Calculated properties

compound; symmetry; case; method; remark; result
the reaction HBr* + O* → OH* + Br* on Si-terminated hexagonal MoSi2(10-11); -; -; harmonic transition-state theory on optB88-vdW//rev-vdW-DF2; the same calculation in rev-vdW-DF2 missed its lab check on barriers; "log10 of the site-normalized forward rate constant in s⁻¹ at unit coverages, 200 °C 10.5; log10 of the site-normalized forward rate constant in s⁻¹ at unit coverages, 300 °C 10.8; log10 of the site-normalized forward rate constant in s⁻¹ at unit coverages, 400 °C 11.0"
In-Ga-Zn oxide (amorphous, 2:2:1 metal atomic ratio); -; "H atom (of a hydroxyl; nearest O at 0.986 and 1.69 Å; its O has Ga at 1.83 Å (which has 4 O), In at 2.18 Å (5 O)) at interstitial H (charge +1; as a hydroxyl; nearest metals Ga at 2.3 Å, Ga at 2.5 Å, Zn at 2.6 Å, In at 2.7 Å and Zn at 3.2 Å)"; HSE06 on r2SCAN geometries; "such values missed their lab check, which had only other elements; a learned potential made the glass"; "²H NMR quadrupolar coupling parameter C_Q 0.224 MHz; EFG asymmetry parameter η 0.08"
bare Ru(0001) slab; -; "S atom (in C6H13S; bonded to C, and to 3 Ru of the surface) of reacted HexSH (split into C6H13S (on Ru) and H (on Ru)), adsorbed at a surface density of 0.99 × 10¹⁴ per cm²"; r2SCAN on r2SCAN+rVV10 geometries; other products may be lower; "ground-state Bader charge of S -0.34 e; final-state Bader charge of S, including the core-hole charge -0.36 e; adsorbate's uptake of Bader electrons in response to core ionisation (overstates the charge transfer) 0.89"
zinc-blende SiGe; F-43m; interstitial Fe, an ordered alloy, charge 0, spin 1, about Td symmetry, nucleus: Ge with 4 Si at 2.39 to 2.42 Å and 1 Fe at 2.80 Å, 2.8 Å from the atom with the most spin, mean of 6 alike; HSE06; -; "spin density integrated over the atom's Voronoi cell -0.036 electrons; net s-electron spin within the atom's projector augmented-wave sphere 0.002 electrons; Np↑ − Np↓ in the atom's PAW sphere -0.017 electrons; d contribution to the site's PAW-sphere spin magnetisation 0.001 electrons"
tantalum heminitride; P-31m; silver diffusion by exchange with a vacancy, Ta-site substitutional–vacancy pair, vacancy also on the Ta site; RPBE on r2SCAN geometries; the same calculation in r2SCAN missed its lab check; extrinsic diffusion activation energy (fixed vacancy concentration) 3.43 eV
gold dialuminide; Fm-3m; point defect Al_Au; RPBE + dilute-defect thermodynamics with r2SCAN vibrations; not checked against measurements; "log10 of the equilibrium defect concentration per lattice site at 400 °C in the stoichiometric crystal -8.2; log10 of the equilibrium defect site fraction (per lattice site) at 400 °C, 0.2 at.% Al excess -2.7; log10 of the equilibrium defect site fraction (per lattice site) at 400 °C, 0.2 at.% Au excess -13.8"
free-standing Hf0.5Zr0.5O2 slab (parent phase: tetragonal P42/nmc, orientation: (110), cation layers: 6); -; indexed on a 3.6 × 3.6 × 5.2 Å cell, Hf and Zr in alternate planes, at +3% biaxial strain, bare, held to its symmetry; r2SCAN+rVV10; "not checked against measurements; keeps its phase only while its symmetry is held"; "interlayer spacing between cation layers 1 and 2 (numbered from the surface, averaged over both faces) 2.546 Å; interlayer spacing between cation layers 2 and 3 (numbered from the surface, averaged over both faces) 2.530 Å; interlayer spacing between cation layers 3 and 4 (numbered from the surface, averaged over both faces) 2.514 Å"
wurtzite gallium mononitride; -; As_N–F_i, charge -1, atom: F with 3 Ga at 1.87 to 2.00 Å and 4 N at 2.27 to 2.40 Å, part of the defect; r2SCAN ΔSCF; such values missed their lab check, which had only other elements; "F 1s core-level shift with respect to F_N in the +2 charge state -3.16 eV; F 1s initial-state CLS vs. F_N (q = +2) -3.78 eV; final-state relaxation contribution to the F 1s BE shift (reference: F on the N sublattice at charge +2) 0.62 eV"
(101) surface of α-cristobalite SiO2 with 4.9 Q³ silanols/nm²; -; band of the O-H stretch of weakly hydrogen-bonded OH bonded to Si (3 modes per cell) at the reacting site after the step O-H* + SiMe3Cl → O-SiMe2Cl* + CH4, A_cell = 1.6 nm²; PBEsol; "not checked against measurements; the product may have lower forms"; surface-normal component of the infrared intensity per cell 270 km/mol
lutetium-doped zinc blende GaN, 4.17 at.% on the cation sublattice; -; 0 GPa, Ga46Lu2N48 quasirandom supercell, single configuration; HSE06 on r2SCAN+rVV10 geometries; this method missed its lab check; computed energy band gap (counting any defect levels) 3.1 eV
CF2 over fluorinated rutile TiO2(110) bearing F at 5.2 nm⁻² in terminal and 5.2 nm⁻² in bridging sites; -; non-dissociative adsorption, θ = 0.87 nm⁻²; r2SCAN+rVV10; "the surface is metastable, as it has a lower form; at best metastable, as a reacted form is lower in r2SCAN+rVV10"; "net charge of the adsorbed species by Bader partitioning 0.21 e; vacuum level shift ΔE_vac due to adsorption -0.61 eV"
monoclinic ZrO2; P21/c; Al on Zr's site, charge -1, no free-carrier scattering, 1e20 defects/cm³, averaged over directions; PBEsol (partly with r2SCAN force constants) + T-matrix and Boltzmann transport; "the same calculation in r2SCAN missed its lab check on dopants that give free carriers; the host's anharmonic force constants fit less well than usual"; lattice thermal conductivity at 300 K with defect scattering from the mass difference only 10.4 W/(m K)
bare W(110) versus amorphous SiO2 with 4.1 OH per nm²; -; "initial uptake of (cyclopentadienyl)tris(dimethylamido)hafnium after the inhibitor methanesulfonic acid (100 Pa; a full layer wherever it stays), precursor at 10 Pa"; transition-state theory on r2SCAN+rVV10 (no better than guessing on published processes); "this method missed its lab check on sticking probabilities; first steps on ideal surfaces, not a film's selectivity; one patch of a glass that a learned potential made; the limits are for a further step that takes 1 s or no time; the slab has a lower form; this approach missed its lab check on selectivity; uptake on SiO2 is rough; uptake on W(110) is rough"; "lower bound on the base-10 logarithm of the uptake rate on W(110) relative to SiO2 at 150 °C -0.7; lower bound on the base-10 logarithm of the uptake rate on W(110) relative to SiO2 at 250 °C -0.9; maximum log10 ratio of uptake rates, W(110) over SiO2, at 150 °C (upper bound) 9.6; maximum log10 ratio of uptake rates, W(110) over SiO2, at 250 °C (upper bound) 7.4"
atomic P adsorbed on Al-terminated θ-CuAl2(001); -; -; optB88-vdW//rev-vdW-DF2; the same calculation in rev-vdW-DF2 missed its lab check; energy of formation from PH3(g) and H2(g) -1.52 eV
Σ7 (21-30) twin boundary in WC-type MoP; -; -; r2SCAN + Landauer transport; this method missed its lab check on pure metals' clean boundaries; "specific resistance 2.64 fΩ m²; mean electron reflection probability 61.4 %; ballistic Landauer conductance per unit area 0.2322 ×10¹⁵ S/m²"
diplatinum silicide; I4/mmm; point defect Si_i; PBEsol + transition-state theory with r2SCAN vibrations; the same calculation in r2SCAN missed its lab check on diffusion in compounds; log₁₀(Dd / cm² s⁻¹) of the defect itself at 300 °C, perpendicular to the c axis -13.2